Simulation summary

r2SCAN gives the (010) surface of Ti3SnO8 (Immm) (ending in 2 O over Ti3SnO4, from the bulk band edges) an electron affinity of 5.59 eV.
r2SCAN gives the BiMgO$_{5}$As (01$\bar{1}$) surface (P$\bar{1}$, triclinic) (O termination above O, from the bulk band edges) an electron affinity of 4.07 eV.
HSE06 gives the FeBaKO$_{3}$ (010) surface (Cmce, orthorhombic) (K termination above O, from the bulk band edges) an electron affinity of -0.49 eV.
HSE06 predicts that the (101) surface of Hf7ZrO16 (I-4m2) (ending in 2 O over 2 O and Hf3Zr, from the bulk band edges) has an electron affinity of 2.01 eV.
HSE06 gives the β-calcium pentafluoroaluminate (011) surface (a half layer of F termination above F, from the bulk band edges) an electron affinity of 1.26 eV.
HSE06 gives the Bi$_{2}$Ba$_{3}$Te$_{2}$S$_{4}$ (0001) surface (R$\bar{3}$m, rhombohedral) (Te termination above Bi, from the bulk band edges) an electron affinity of 4.51 eV.
HSE06 gives the Ru$_{2}$SrO$_{6}$ (10$\bar{1}$0) surface (P6$_{3}$/mcm, hexagonal) (a half layer of SrO$_{2}$ termination above Ru, from the bulk band edges) an electron affinity of 4.63 eV.
HSE06 predicts that the (100) face of kyanite (Al$_{2}$SiO$_{5}$) (O (out of AlO) termination above Al (out of AlO) and O, from the bulk band edges) has an electron affinity of 1.58 eV.
HSE06 predicts that the ZnSr$_{2}$F$_{6}$ (112) surface (Cmce, orthorhombic) (SrF (out of SrF$_{2}$) termination above F, ZnF$_{2}$, F, SrF$_{2}$ and F, from the bulk band edges) has an electron affinity of 1.27 eV.
r2SCAN gives a (100)-oriented surface of KZn(BH4)Cl2 (#11) (half a plane of K termination above H and Cl, from the bulk band edges) an electron affinity of 0.15 eV.
HSE06 predicts that the CuNa$_{2}$As (100) surface (Cmcm, orthorhombic) (Na termination above CuAs, from the bulk band edges) has an electron affinity of 1.37 eV.
HSE06 gives the hexagonal chromium disilicide (0001) surface (CrSi$_{2}$ termination above CrSi$_{2}$, from the bulk band edges) an electron affinity of 2.78 eV.
HSE06 predicts that the CaH$_{6}$S$_{4}$O$_{16}$ (010) surface (P$\bar{1}$, triclinic) (2 H (out of H$_{2}$O$_{2}$) termination above 2 O (out of H$_{2}$O$_{2}$) and O, from the bulk band edges) has an electron affinity of 1.67 eV.
HSE06 predicts that the CdBeSi$_{2}$As$_{4}$ (110) surface (I$\bar{4}$, tetragonal) (As termination above BeSi, from the bulk band edges) has an electron affinity of 3.79 eV.
r2SCAN gives the α-magnesium pyrovanadate (010) surface (O (out of MgO$_{5}$) termination above V, O, MgO$_{4}$ (out of MgO$_{5}$) and Mg, from the bulk band edges) an electron affinity of 5.03 eV.
r2SCAN+U predicts that the β-CrSr$_{2}$O$_{4}$ (100) surface (Pna2$_{1}$, orthorhombic) (O termination above Sr (out of SrO) and SrO, from the bulk band edges) has an electron affinity of 1.20 eV.
r2SCAN predicts that the BiGaNi$_{2}$Zr$_{2}$ (001) surface (I$\bar{4}$2d, tetragonal) (a half layer of Ni termination above Zr, from the bulk band edges) has an electron affinity of 3.75 eV.
HSE06 predicts that the (001) surface of Ba2SiSe4 (P21/m) (ending in Ba over Se, from the bulk band edges) has an electron affinity of 1.42 eV.
r2SCAN gives the (001) surface of witherite (BaCO3) (Pnma) (ending in Ba over O, from the bulk band edges) an electron affinity of -0.38 eV.
HSE06 predicts that the FeCaO$_{2}$Cl (001) surface (C2/m, monoclinic) (Cl termination above Ca, from the bulk band edges) has an electron affinity of 3.20 eV.
r2SCAN+rVV10 predicts that the Cd$_{2}$HgS$_{3}$ (100) surface (Cmc2$_{1}$, orthorhombic) (CdS termination above HgS, from the bulk band edges) has an electron affinity of 5.04 eV.
HSE06 predicts that the Sn$_{5}$MgTe$_{6}$ (010) surface (C2/m, monoclinic) (Sn$_{2}$Te$_{2}$ termination above MgSnTe$_{2}$, from the bulk band edges) has an electron affinity of 4.12 eV.
HSE06 predicts that the SnMg$_{2}$GeP$_{4}$ (101) surface (I$\bar{4}$, tetragonal) (a half layer of P termination above Mg, from the bulk band edges) has an electron affinity of 3.60 eV.
HSE06 predicts that the (021) surface of MnF5 (Pnma) (ending in half a plane of F over F, 2 F, Mn, 2 F, half a plane of F and F, from the bulk band edges) (remark: The electron affinity lies outside the usual range, so it may be wrong) has an electron affinity of 9.17 eV.
HSE06 gives the (100) surface of In3Al5O12 (Ia-3d) (ending in half a plane of InAl over 2 O, from the bulk band edges) an electron affinity of 4.03 eV.
HSE06 gives the AlGaZnO$_{4}$ (100) surface (Imma, orthorhombic) (a half layer of O termination above a half layer of Al, a half layer of O and ZnGaO$_{2}$, from the bulk band edges) an electron affinity of 3.40 eV.
HSE06 predicts that the (121) surface of Cu2(OH)3Cl (P21/m) (ending in 3 O over H3Cl, from the bulk band edges) has an electron affinity of 3.55 eV.
HSE06 predicts that the cubic scandium oxide (111) surface (Ia$\bar{3}$, cubic) (3 O termination above 3 O and 3 O, from the bulk band edges) has an electron affinity of 1.77 eV.
r2SCAN+U gives the Mn$_{5}$Ba$_{6}$O$_{16}$ (001) surface (Cmce, orthorhombic) (a half layer of O termination above Mn, from the bulk band edges) an electron affinity of 3.34 eV.
HSE06 gives the (31-2) surface of SrCa4O5 (C2/m) (ending in SrCa4O5 over SrCa4O5, from the bulk band edges) an electron affinity of -0.32 eV.
In experiments on MoO3 (Pnma), the electron affinity is 6.4 eV. r2SCAN predicts that the β-molybdenum trioxide (102) surface (P2$_{1}$/c, monoclinic) (O termination above MoO, from the bulk band edges) has an electron affinity of 6.35 eV.
r2SCAN+U predicts that the Ni$_{3}$Ca$_{2}$O$_{8}$ (310) surface (C2/m, monoclinic) (O termination above O and Ni, from the bulk band edges) has an electron affinity of 4.45 eV.